Computed values

We ran PBEsol on HSE06 geometries on the In–Cr complex (In_{Si}–Cr_{i}) in Si (silicon) (charge +1, spin 2, about Cs symmetry, nucleus: Si with 4 Si at 2.33 to 2.36 Å, 4.89 Å from the atom with the most spin) and found that its spin density integrated over the atom's Voronoi cell is 0.029 electrons.

We ran HSE on Cd on Si's site in α-quartz SiO2 (P3221) (charge +2, spin 2, about C2 symmetry, nucleus: Cd with 4 O at 2.12 to 2.13 Å, part of the defect, 2.12 Å from the atom with the most spin) (remark: a lower, rearranged state exists; the ground state is unsure) and found that its spin density integrated over the atom's Voronoi cell is 0.013 electrons, its l = 0 projected spin population in the atom's PAW sphere is -0.020 electrons, its l = 1 component of the spin population in the atom's PAW sphere is -0.022 electrons, its d-orbital spin population in the atom's PAW sphere is 0.040 electrons and its f component of the site's PAW-sphere spin magnetisation is 0.004 electrons.

We ran DD-PBE0 on HSE06 geometries on a substitutional Sr impurity at the Hf site in monoclinic hafnium oxide (#14) (charge -1, spin 1/2, about C1 symmetry, nucleus: Hf with 7 O at 2.04 to 2.21 Å, 3.09 Å from the atom with the most spin) (remark: this charge is never the stable one) and found that its spin density integrated over the atom's Voronoi cell is -0.004 electrons.

When the Al–N complex (Al_{Si}–N_{O}) in zircon-type hafnium silicate (charge +3, spin 1/2, about C1 symmetry, nucleus: Hf with 8 O at 2.07 to 2.64 Å, 3.44 Å from the atom with the most spin) is calculated with DD-PBE0 on HSE06 geometries, the spin density integrated over the atom's Voronoi cell is 0.010 electrons.

We ran r²SCAN on HSE06 geometries on the C–N complex (C_{Ge}–N_{Ge}) in Ge (germanium) (at the measured lattice, charge 0, spin 1/2, about C3v symmetry, nucleus: Ge with 4 Ge at 2.44 to 2.45 Å, 6.4 Å from the atom with the most spin, mean of 3 alike) and found that its spin density integrated over the atom's Voronoi cell is 0.008 electrons.

We ran DD-PBE0 on HSE06 geometries on a substitutional Ag impurity at the Ti site in tetragonal strontium titanate (charge -2, spin 1/2, about Ci symmetry, nucleus: Ag with 6 O at 2.07 to 2.24 Å, part of the defect and with the most spin) (remark: some of the distortion may be the host's own) and found that its spin density integrated over the atom's Voronoi cell is 0.529 electrons.

When a substitutional Zn impurity at the Si site in zinc blende Si0.5Ge0.5 (an ordered alloy, charge -1, spin 1/2, about Cs symmetry, nucleus: Ge with 4 Si at 2.40 to 2.41 Å, 3.89 Å from the atom with the most spin, mean of 2 alike) is calculated with DD-PBE0 on HSE06 geometries (remark: probably depends on the cell's size), the spin density integrated over the atom's Voronoi cell is 0.027 electrons.

When the Cl–H complex (Cl_{O}–H_{i}) in monoclinic zirconia (charge -1, spin 1/2, on the O site with 3 Zr at a mean 2.09 Å, about C1 symmetry, nucleus: Zr with 7 O at 2.05 to 2.28 Å, 3.17 Å from the atom with the most spin) is calculated with r²SCAN on HSE06 geometries, the spin density integrated over the atom's Voronoi cell is 0.123 electrons.

When C on Si's site next to F on C's site in 4H-SiC (P63mc) (4H polytype, charge +2, spin 1/2, on the hexagonal site of Si and the quasi-cubic site of C, about Cs symmetry, nucleus: Si with 4 C at 1.89 to 1.97 Å, 3.16 Å from the atom with the most spin) is calculated with DD-PBE0 on HSE06 geometries, the spin density integrated over the atom's Voronoi cell is 0.035 electrons.

When the As–vacancy complex (As_{Ga}–V_{Ga}) in GaAs (gallium arsenide) (charge -2, spin 1/2, about Cs symmetry, nucleus: Ga with 4 As at 2.44 to 2.49 Å, 10.07 Å from the atom with the most spin) is calculated with DD-PBE0 on HSE06 geometries, the spin density integrated over the atom's Voronoi cell is 0.009 electrons.

When the C–La complex (C_{O}–La_{Al}) in α-alumina (charge -1, spin 1/2, about C1 symmetry, nucleus: La with 7 O at 2.15 to 3.03 Å and 1 C at 2.32 Å, part of the defect, 2.32 Å from the atom with the most spin) is calculated with r²SCAN on HSE06 geometries, the spin density integrated over the atom's Voronoi cell is 0.099 electrons.

When the S–S complex (S_{P}–S_{P}) in GaP (gallium phosphide) (charge +1, spin 1/2, about C2v symmetry, nucleus: P with 4 Ga at 2.35 to 2.39 Å, 2.39 Å from the atom with the most spin, mean of 2 alike) is calculated with DD-PBE0 on HSE06 geometries (remark: this charge is never the stable one), the spin density integrated over the atom's Voronoi cell is 0.065 electrons.

We ran r²SCAN on HSE06 geometries on the F–vacancy complex (F_{O}–V_{Zr}) in tetragonal ZrSiO4 (zirconium silicate) (#141) (charge 0, spin 1/2, about C1 symmetry, nucleus: O with 1 Si at 1.63 Å and 2 Zr at 2.13 to 2.29 Å, 2.84 Å from the atom with the most spin) (remark: this charge is never the stable one) and found that its spin density integrated over the atom's Voronoi cell is 0.027 electrons.

We ran PBEsol on HSE06 geometries on the Y–Zr complex (Y_{La}–Zr_{La}) in A-type lanthanum oxide (charge 0, spin 1/2, about Cs symmetry, nucleus: Y with 6 O at 2.25 to 2.41 Å, part of the defect, 3.95 Å from the atom with the most spin) (remark: this charge is never the stable one) and found that its spin density integrated over the atom's Voronoi cell is 0.005 electrons.

We ran HSE on a substitutional Au impurity at the Al site in AlN (aluminum nitride) (charge +2, spin 1, about C3v symmetry, nucleus: Au with 4 N at 2.07 to 2.10 Å, part of the defect, 2.09 Å from the atom with the most spin) and found that its spin density integrated over the atom's Voronoi cell is 0.406 electrons, its l = 0 projected spin population in the atom's PAW sphere is -0.020 electrons, its l = 1 component of the spin population in the atom's PAW sphere is 0.116 electrons and its d-orbital spin population in the atom's PAW sphere is 0.300 electrons.

We ran HSE on N on O's site next to a vacancy of Y in cubic Y2O3 (Ia-3) (charge 0, spin 1, on the Y site with 6 O at a mean 2.28 Å, about C1 symmetry, nucleus: Y with 6 O at 2.18 to 2.63 Å, 3.42 Å from the atom with the most spin, mean of 2 alike) and found that its spin density integrated over the atom's Voronoi cell is 0.008 electrons, its l = 0 projected spin population in the atom's PAW sphere is 0.001 electrons, its l = 1 component of the spin population in the atom's PAW sphere is 0.005 electrons, its d-orbital spin population in the atom's PAW sphere is 0.005 electrons and its f component of the site's PAW-sphere spin magnetisation is 0.001 electrons.

When a substitutional Mn impurity at the Si site in orthorhombic Si2N2O (disilicon dinitride oxide) (#36) (charge -1, spin 2, about C1 symmetry, nucleus: Mn with 1 O at 1.81 Å and 3 N at 1.87 to 1.96 Å, part of the defect and with the most spin) is calculated with DD-PBE0 on HSE06 geometries, the spin density integrated over the atom's Voronoi cell is 3.710 electrons.

When the Ag–Sn complex (Ag_{Zn}–Sn_{Zn}) in ZnO (zinc oxide) (charge +2, spin 1/2, about C1 symmetry, nucleus: Sn with 5 O at 1.96 to 2.15 Å, part of the defect, 3.24 Å from the atom with the most spin) is calculated with PBEsol on HSE06 geometries, the spin density integrated over the atom's Voronoi cell is -0.001 electrons.

When a substitutional Re impurity at the Ga site in beta-gallium oxide (#12) (charge +1, spin 3/2, on the Ga site with 6 O at a mean 2.00 Å, about Cs symmetry, nucleus: Re with 6 O at 2.00 to 2.06 Å, part of the defect and with the most spin) is calculated with r²SCAN on HSE06 geometries, the spin density integrated over the atom's Voronoi cell is 2.256 electrons.

When the La–W complex (La_{Zr}–W_{Hf}) in ordered Hf0.5Zr0.5O2 (#7) (polar orthorhombic phase, Hf and Zr in alternate (001) planes, charge 0, spin 1/2, about C1 symmetry, nucleus: W with 7 O at 1.85 to 2.28 Å, part of the defect and with the most spin) is calculated with DD-PBE0 on HSE06 geometries, the spin density integrated over the atom's Voronoi cell is 0.747 electrons.

When Rh on Sn's site in rutile SnO2 (P42/mnm) (charge 0, spin 1/2, about D2h symmetry, nucleus: Sn with 6 O at 2.06 to 2.07 Å, 4.76 Å from the atom with the most spin, mean of 4 alike) is calculated with r²SCAN on HSE06 geometries, the spin density integrated over the atom's Voronoi cell is 0.000 electrons.

We ran DD-PBE0 on HSE06 geometries on a substitutional Os impurity at the Si site in beta-silicon nitride (charge +1, spin 1/2, about Cs symmetry, nucleus: Si with 4 N at 1.73 to 1.75 Å, 3.26 Å from the atom with the most spin, mean of 2 alike) and found that its spin density integrated over the atom's Voronoi cell is 0.008 electrons.

We ran PBEsol on HSE06 geometries on the F–vacancy complex (F_{O}–V_{O}) in tetragonal germanium dioxide (charge 0, spin 1/2, about C2v symmetry, nucleus: F with 1 Ge at 1.82 Å, part of the defect, 2.18 Å from the atom with the most spin) and found that its spin density integrated over the atom's Voronoi cell is 0.035 electrons.

We ran DD-PBE0 on HSE06 geometries on a substitutional Ga impurity at the P site in InP (indium phosphide) (charge +3, spin 1/2, about Cs symmetry, nucleus: In with 4 P at 2.54 to 2.59 Å, 5.72 Å from the atom with the most spin, mean of 2 alike) (remark: this charge is never the stable one) and found that its spin density integrated over the atom's Voronoi cell is 0.018 electrons.